With r²SCAN+rVV10, we obtain for a free-standing (010) film of 6 cation layers cut from monoclinic (P21/c) Hf0.5Zr0.5O2 (Hf and Zr in alternate planes, 2×1 cell, bare) (remark: not checked against measurements) a size of the in-plane polar shift between the cation and anion sublattices in the middle of the film of 0.050 angstrom and a magnitude of the cation off-centring relative to the anions, perpendicular to the surface, at the centre of the film of 0.006 angstrom.